Simulation summary

According to DFT (r2SCAN), a slab model of the (100) surface of TaRu2Ge (film thickness ~8 Å, plane indexed on the ordered lattice, Os replacing the outermost Ru atoms) has a work function Φ of 4.64 eV.